Compound	Symmetry	Case	Functional	Remark	Result
GeSi4C	P3m1	-	LAK	-	electronic density of states near the Fermi level (within about 0.2 eV) 0.028 states/eV per atom
SrPbRu2O6	I-42m	-	PBEsol	-	electronic density of states near the Fermi level (within about 0.2 eV) 0.548 states/eV per atom; spin polarisation of the electronic states near the Fermi level -23.43 %; maximum site-projected spin moment 0.817 μ_B
monoclinic MnFe3B4	Pm, monoclinic	-1% (001) biaxial strain	PBEsol	-	electronic density of states near the Fermi level (within about 0.2 eV) 0.612 states/eV per atom; spin polarisation of the electronic states near the Fermi level -68.51 %; maximum site-projected spin moment 1.584 μ_B; strain energy per atom 2.518 meV/atom; mean biaxial stress (tension positive) -4.901 GPa
Pt2Pd2GeSi3	Pm	+1% biaxial strain in the (001) plane	PBE	-	electronic density of states near the Fermi level (within about 0.2 eV) 0.248 states/eV per atom; strain energy per atom 2.034 meV/atom; mean biaxial stress (tension positive) 2.091 GPa
TiSe	P63/mmc	+2.4% biaxial strain in the (0001) plane	vdW-DF-C09	-	electronic density of states near the Fermi level (within about 0.2 eV) 0.797 states/eV per atom; Fermi velocity averaged over the Fermi surface 2.429 10⁵ m/s; strain energy per atom 12.23 meV/atom; mean biaxial stress (tension positive) 3.514 GPa
hexagonal WPb2	P6_222, hexagonal	external pressure of 1.5 GPa	PBE	-	electronic density of states near the Fermi level (within about 0.2 eV) 0.674 states/eV per atom
cubic antimony	Pm-3m, cubic	external pressure of 1 GPa	r²SCAN	-	electronic density of states near the Fermi level (within about 0.2 eV) 0.449 states/eV per atom; Fermi velocity averaged over the Fermi surface 16.71 10⁵ m/s
Hf2Au3In3	Amm2	-	RPBE	-	electronic density of states near the Fermi level (within about 0.2 eV) 0.527 states/eV per atom
monoclinic Zr2Ti3N5	C2/m, monoclinic	external pressure of 3 GPa	SCAN	-	electronic density of states near the Fermi level (within about 0.2 eV) 0.397 states/eV per atom
Rb2WCl6	Fm-3m	on the lattice of Rb2WBr6	rev-vdW-DF2	-	electronic density of states near the Fermi level (within about 0.2 eV) 1.382 states/eV per atom
Mg3Pd3As4	P-43m	-	AM05	doubtful	electronic density of states near the Fermi level (within about 0.2 eV) 0.536 states/eV per atom
hexagonal Pt4Ge3Si3	P-6m2, hexagonal	[11-20] axis strained uniaxially by +1%	PBEsol	-	electronic density of states near the Fermi level (within about 0.2 eV) 0.355 states/eV per atom
orthorhombic Cd3Zn3C2Se2	Cmm2, orthorhombic	-	PBE	doubtful	electronic density of states near the Fermi level (within about 0.2 eV) 0.037 states/eV per atom
cubic technetium mononitride	Pm-3m, cubic	external pressure of 3 GPa	PBEsol	-	electronic density of states near the Fermi level (within about 0.2 eV) 0.631 states/eV per atom
Ca3Ga	Fm-3m	-	revTPSS	-	electronic density of states near the Fermi level (within about 0.2 eV) 0.708 states/eV per atom; Fermi velocity averaged over the Fermi surface 3.879 10⁵ m/s
monoclinic TiWAl6	C2/m, monoclinic	-	LAK	-	electronic density of states near the Fermi level (within about 0.2 eV) 0.181 states/eV per atom